{"formula": "Nb1 S3 Se1 W1", "sg": "P2₁/m, no. 11", "case": "isolated sheet, 1-layer", "xc": "rVV10", "cleavage energy [J m-2]": 0.47}
{"formula": "As1 Ca1 Cl1 Zn1", "sg": "R3̄m, no. 166", "case": "isolated sheet, layer count 2", "xc": "r2SCAN+D3(BJ)", "cleavage energy [J m-2]": 0.24}
{"formula": "Se6 Ta1 Zr2", "sg": "C2/m, no. 12", "case": "isolated sheet, 1-layer", "xc": "r2SCAN+D3(BJ)", "cleavage energy [J m-2]": 0.36}
{"formula": "Sb2OSSe", "sg": "C2/m", "case": "sheet, 1 layer", "xc": "rVV10", "cleavage energy [J m-2]": 0.46}
{"formula": "Bi1 I1 Se1", "sg": "P2₁/m, no. 11", "case": "isolated sheet, 1-layer", "xc": "rVV10", "cleavage energy [J m-2]": 0.29}
{"formula": "SnGeSe4", "sg": "P2/m", "case": "sheet, 2 layers", "xc": "r2SCAN+D3(BJ)", "cleavage energy [J m-2]": 0.32}
{"formula": "Cl1 Sb1 Se1", "sg": "P6₃mc, no. 186", "case": "isolated sheet, layer count 2", "xc": "r2SCAN+D3(BJ)", "cleavage energy [J m-2]": 0.30}
{"formula": "Bi1 Sb1 Se1 Te2", "sg": "R3m, no. 160", "case": "isolated sheet, layer count 3", "xc": "PET-OMat-S+D3(BJ) (machine-learned potential)", "cleavage energy [J m-2]": 0.35}
{"formula": "S6 Sn2 Ti1", "sg": "R3̄, no. 148", "case": "isolated sheet, layer count 2", "xc": "rev-vdW-DF2", "remark": "doubtful: the cells may differ in a second way, such as a distortion that only some of them made, so their differences needn't come from the stated change", "cleavage energy [J m-2]": 0.26}
{"formula": "ordered MoSe₁.₇₅S₀.₂₅", "sg": "R3m, no. 160", "case": "isolated sheet, 1-layer", "xc": "r2SCAN+D3(BJ)", "cleavage energy [J m-2]": 0.43}
{"formula": "Hf1 S4 Sn1", "sg": "C2/c, no. 15", "case": "isolated sheet, layer count 2", "xc": "r2SCAN+D3(BJ)", "cleavage energy [J m-2]": 0.31}
{"formula": "CdI2", "sg": "R-3m", "case": "sheet, 2 layers", "xc": "HSE06+D3", "cleavage energy [J m-2]": 0.14}